Within r²SCAN+rVV10, a surface Al atom (bonded to 6 O; 1.3 Å below the surface's top heavy atom; one of 7 alike) of clean α-Al2O3(0001) surface is found to have a shortest Al–O bond length of 1.89 Å and a maximum Al–O bond length of 1.93 Å.